Calculated properties

Formula; Space group; Method; Modulus of rigidity (G) [GPa]; E-modulus [GPa]; Poisson ratio (ν); D_calc [g/cm3]; Bulk modulus of elasticity [GPa]; Ranganathan–Ostoja-Starzewski anisotropy index; lab value
Co8 Sc1 Zr3; R3m; DFT-r2SCAN; 74.8; 194; 0.30; 7.90; 159; 0.41; -
Pt1 Rh2 Y3; P4/mmm; DFT-r2SCAN; 34.8; 95.1; 0.37; 9.09; 118; 0.10; -
LaAgSe2; P-421m; r2SCAN+rVV10; 19.4; 52.0; 0.34; 6.11; 55.0; 0.77; -
B2 H2 In2 K2 O18 P4; P-1; DFT-r2SCAN; 27.4; 71.2; 0.30; 3.42; 54.7; 2.6; -
Ag1 Au1 Ba1; P-6m2; DFT-r2SCAN; 17.8; 47.0; 0.32; 8.46; 41.0; 0.39; -
Rh5 Ti3; Cmmm; DFT-r2SCAN; 94.5; 249; 0.32; 9.51; 227; 0.32; -
B1 Bi1 Pd4; C2/c; DFT-r2SCAN; 30.0; 83.7; 0.39; 11.4; 132; 1.5; -
Mg4RhAg2; R-3m; DFT-r2SCAN; 28.3; 74.5; 0.32; 5.26; 67.4; 0.06; -
B33 HfPt; -; DFT-r2SCAN; 62.6; 169; 0.35; 16.6; 187; 1.8; -
As5 Ba2 In5; Pnma; r2SCAN+rVV10; 28.3; 70.7; 0.25; 5.98; 46.8; 0.15; -
Bi1 Se1 Y2; R-3m; r2SCAN+rVV10; 42.7; 107; 0.25; 7.09; 71.3; 1.3; -
Ir4 Mo1 Rh1; Cmmm; DFT-r2SCAN; 209; 523; 0.25; 18.8; 348; 0.27; -
K2TcF6 (potassium hexafluorotechnetate(IV)); P-3m1; DFT-r2SCAN; 16.4; 42.3; 0.29; 3.62; 32.8; 0.26; -
Al1 Sb2 Zr5; I4/mcm; DFT-r2SCAN; 62.5; 159; 0.27; 6.99; 116; 0.29; -
Au4Si; C2221; DFT-r2SCAN; 24.6; 69.1; 0.40; 14.8; 110; 2.2; -
orthorhombic barium iodide; Pnma; r2SCAN+rVV10; 9.6; 25.4; 0.33; 5.19; 24.0; 0.77; density = 5.1 g/cm³ (298 K)
Br1 O2 Rb2; C2/m; r2SCAN+rVV10; 6.8; 18.4; 0.34; 3.37; 19.1; 2.2; -
Cu3TiTe4; P-43m; r2SCAN+rVV10; 15.1; 39.7; 0.31; 6.18; 35.0; 0.02; -
YSe2S; Cmcm; r2SCAN+rVV10; 33.9; 85.6; 0.26; 5.29; 51.8; 2.9; -
Ca1 In6 Pt4; P-6m2; DFT-r2SCAN; 25.4; 70.9; 0.39; 10.9; 112; 0.31; -
Ru2 Sm5; C2/c; DFT-r2SCAN; 22.3; 59.3; 0.33; 8.32; 57.9; 0.39; -
BaSrCu4Si2; P-6m2; DFT-r2SCAN; 30.4; 79.2; 0.30; 5.45; 64.7; 3.6; -
Lu2 O13 Te5; P-1; r2SCAN+rVV10; 34.7; 84.9; 0.22; 6.78; 49.5; 0.95; -
Mg7 Ru1 Y3; P6_3/mmc; DFT-r2SCAN; 25.0; 63.1; 0.26; 3.27; 44.0; 0.08; -